Computed values

Compound & Space group & Case & Method & Bulk modulus [GPa] \\
\hline
Hf3Al & Pm-3n & - & DFT (PBEsol) & 115 \\
Sr3MnFeO7 & Cmmm & - & DFT (PBEsol) & 144 \\
B5N4P & No. 44 & - & PET-MAD-S 1.6 (machine-learned potential) & 303 \\
Nb5Mn3 & No. 123 & - & PET-OMat-S (machine-learned potential) & 189 \\
IrSnTe4 & No. 10 & - & rev-vdW-DF2 & 48 \\
Ba6SiGeO2 & P4/mmm & - & r2SCAN meta-GGA & 43 \\
ZnGeSe3 & No. 148 & - & MACE-MPA-0 (machine-learned potential) & 27 \\
CaSnS3 & No. 63 & - & PET-MAD-S 1.6 (machine-learned potential) & 66 \\
Rb2SnBr2I2 & I4/mmm & on the lattice of Rb2GeBr2I2 & r2SCAN meta-GGA & 25 \\
AgInSiSe4 & No. 82 & - & PET-OMAD-S (machine-learned potential) & 34 \\
MgAuSb & P63mc & - & r2SCAN meta-GGA & 63 \\
ordered Mg0.25Hg0.5Zn0.25Te & No. 115 & constrained to the CdHg2ZnTe4 lattice & r2SCAN meta-GGA & 39 \\
Nb2MnAu9 & P4/mmm & - & DFT (PBEsol) & 163 \\
Ba2SrSn2O7 & I4/mmm & - & rigid-ion Morse (force field) & 118 \\
PtCoGeSi & No. 99 & constrained to the PtTiGeSi lattice & MACE-MPA-0 (machine-learned potential) & 87 \\
Cs3Ag2I & No. 123 & - & DFT (PBEsol) & 10 \\
LaCuCdAs2 & P3m1 & - & HSE06 hybrid DFT & 60 \\
Hf2SiGe & Pmc21 & - & PET-OMat-S (machine-learned potential) & 138 \\
La2Rh2PdGe3 & No. 38 & - & PET-MAD-S 1.6 (machine-learned potential) & 100 \\
Ga3AlNP3 & Pmm2 & - & GFN1-xTB (tight binding) & 73 \\
Ca2P2O7 & C2/m & - & DFT (PBEsol) & 96 \\
ordered Mg0.25Cd0.25Hg0.5Te & No. 160 & - & PET-MAD-S 1.6+D3(BJ) (machine-learned potential) & 40 \\
MnFe3Te4 & No. 111 & - & SevenNet-0 (machine-learned potential) & 13 \\
CrTi2SiC4 & No. 156 & - & PET-OMat-S (machine-learned potential) & 169 \\